Simulation summary

Crystal & Space group & Case & Theory & Remark & Result \\
\hline
anatase TiO$_2$ supercell of 16 formula units containing 3 substitutional Sc (Ti site) and 1 interstitial Sc & - & stress-free P1 structure, lowest-energy arrangement identified, parent anatase axes, a ≤ b & PBEsol on r2SCAN+rVV10 geometries & not checked against measurements & mean Born dynamical charge of oxygen in the a direction -3.06 e; site-averaged b-axis Born effective charge of oxygen -2.91 e; site-averaged BEC of O along c -2.68 e \\
germanium (Ge) & No. 227 & ordered alloy with titanium at a site fraction x = 1/16 on the germanium sublattice, F-43m Ge$_{15}$Ti cell, zero net charge, [111] tensile loading, transverse and shear stresses relaxed & DFT (r2SCAN) & - & deformation energy ΔE at 1% strain in tension 0.9 meV atom⁻¹; deformation energy ΔE at 2.5% strain in tension 5.2 meV atom⁻¹; deformation energy ΔE at 5% strain in tension 20.3 meV atom⁻¹; deformation energy ΔE at 7.5% strain in tension 44.2 meV atom⁻¹; deformation energy ΔE at 10% strain in tension 75.5 meV atom⁻¹; deformation energy ΔE at 12.5% strain in tension 112.7 meV atom⁻¹ \\
monoclinic hafnium oxide & No. 14 & point defect Al$_\text{Hf}$, charge 0, spin 1/2, about C1 symmetry, nucleus: Al with 6 O at 1.85 to 2.10 Å, part of the defect, 2.1 Å from the atom with the most spin & DD-PBE0 on HSE06 geometries & a lower, rearranged state exists & aluminum-27 nuclear quadrupole coupling eQV_zz/h 6.23 MHz; N↑ − N↓ in the atom's Voronoi cell -0.007 electrons \\
Al on Zr's site in a stack of monoclinic ZrO2(010) between TiN(001) electrodes & - & 10.7 Å from the electrode's outer plane at interface 2, in the monoclinic ZrO2, at a site bonded to 7 O, 9.2×10¹³ per cm² & DFT (r2SCAN) & one site in one model & defect charge state in electronic equilibrium with the electrode -1 e; number of electrons the electrode gains from the defect, from Bader analysis -0.32; Bader charge of the Al atom 2.60 e; Al–O bond length, the shortest bond of the Al atom 1.89 Å \\
substitutional O on the Se site in a freestanding puckered GeSe monolayer & - & - & rev-vdW-DF2 & one charge is never the lowest in HSE06 (negative U); an unsure charge correction; such values missed their lab check & (−/2−) double acceptor level above the valence band 1.18 eV; (−/2−) double acceptor level below the conduction band 0.01 eV; (-1/-2) charge transition level relative to the vacuum level -3.53 eV \\
gaseous InO(OH) & - & name: hydroxooxoindium & CCSD(T)//ωB97X-D3(BJ) & not checked against measurements & vertical ionization energy 9.64 eV; AIE 9.41 eV; electron affinity at the fixed neutral geometry 0.77 eV; EA_adiab 1.52 eV; vertical detachment energy of the anion 2.82 eV \\
gas-phase reaction MgClI → MgCl + I & - & - & ωB97M(2)//PBE0-D3(BJ) & not checked against measurements & bond-breaking enthalpy at 298 K 318.4 kJ mol⁻¹ \\
the reaction Ta((CH3)3CN)(N(CH3)2)2(NH2)* → Ta((CH3)3CN)(N(CH3)2)2(NH)* + H* on N-terminated ε-TaN(10-11) & - & - & r2SCAN+rVV10//rev-vdW-DF2 & this method puts whole depositions too far uphill & surface reaction energy ΔE, each adsorbate in its own cell -1.02 eV \\
Si(100)-p(2×2) (clean, buckled dimers) & - & N atom (bonded to 2 C and Si, and to Si of the surface) of intact adsorbed SiMe3(NMe2), adsorbate coverage of 0.85 per nm² & r2SCAN ΔSCF on r2SCAN+rVV10 geometries & its lab check passed, but had no case like this & N 1s binding energy (referenced to the vacuum level of the adsorbate-free surface, calibrated to one measured line) 405.44 eV \\
gaseous GeMe3I & - & name: iodotrimethylgermane & ωB97M-V//ωB97X-D3(BJ) & - & I(5p) character of the hole left by vertical ionisation 91 %; C(2p) character of the hole left by vertical ionisation 6 %; root-mean-square orbital radius r$_{rms}$ of the electron removed by vertical ionization 1.7 Å \\
reaction CH$_2$* + O* → CH* + OH* on the Rh(211) surface & - & - & rev-vdW-DF2 & - & d(C–H) at the transition state for the bond being cleaved 1.29 Å; forming H-O bond distance at the TS 1.28 Å; imaginary frequency of the transition state (magnitude, rigid slab) 1283 cm^-1; net Bader charge on the adsorbate in the activated complex -0.86 e; ZPE correction to the forward barrier -0.15 eV \\
Zn$_{0.67}$Mg$_{0.33}$O (wurtzite), Ti content 2.08% of cation sites, compensating cation vacancies 2.08% of cation sites & - & stress-free, Zn$_{30}$Mg$_{16}$TiO$_{48}$ SQS supercell, one configuration & r2SCAN+rVV10 & - & ECN(O) 3.9; average bond distance of O to its bonded neighbors 1.962 Å \\
one platinum atom on a suspended hexagonal BN single layer with a four-atom nanopore centred on a missing N site, its three neighbours also missing & - & adsorption site, 68-atom periodic sheet & HSE06+rVV10 on r2SCAN+rVV10 geometries & - & highest occupied level relative to vacuum on the atom side -6.53 eV; LUMO level, with the atom-side vacuum level as zero -5.28 eV \\
atomic N adsorbed on fluorinated rutile TiO2(110), with 5.2 terminal F and 5.2 bridging F per nm² & - & 0.87 adsorbates per nm² & rev-vdW-DF2//r2SCAN+rVV10 & not checked against measurements; depends on the slab's thickness; the surface is metastable, as it has a lower form & E$_{slab}$+ads − E$_{slab}$ − E$_{ads}$,free -0.58 eV; binding energy relative to ½ N$_2$ (negative = more stable than ½ N$_2$) 4.57 eV \\
gaseous TiCpH & - & name: (cyclopentadienyl)hydridotitanium & ωB97X-D3(BJ) & - & shortest centre–ligand Ti–C bond distance 2.323 Å; longest Ti–C distance from the central atom to a ligand 2.397 Å; titanium–hydrogen distance (centre to ligand) 1.830 Å; ∠(Cp_cent–Ti–H) 174 degrees \\
OH-terminated SiO$_2$(101) (α-cristobalite, single silanols, 4.9 OH nm⁻²) & - & etch step (*O)SnF3 + HF(g) + H2O(g) → *OH + H2O(g) + SnF4(g) (HF breaking the last Sn-O back bond, with H2O as the proton's relay; once the site has reacted with 2 HF; Sn in place of the reacting Si atom; the site also has a dative bond to *OH), simulation box with 1.63 nm² in-plane area & rev-vdW-DF2//r2SCAN+rVV10 & r2SCAN+rVV10 missed its lab check on barriers; a barrierless path may exist; a higher saddle may lie on the way; a lower adsorbed state, with the proton already passed, may exist; a proton is already shared or passed in the adsorbed state; the saddle covers only a later part of the step & E$_a$ (from the adsorbed state) 1.07 eV \\